Computed values

We ran HSE06 on Ti3Ru2CoAl3 [P-62m] and found that its calculated band gap is 0.00 eV.

We ran MS-B86bl on CoPd5 [P-62m] and found that its calculated band gap is 0.00 eV.

We ran HSE06 on CdRhNiPb [F-43m] and found that its calculated band gap is 0.00 eV.

When Ga2NP [R3m] (+1.5% biaxial strain in the (0001) plane) is calculated with HSE06, the calculated band gap is 0.00 eV.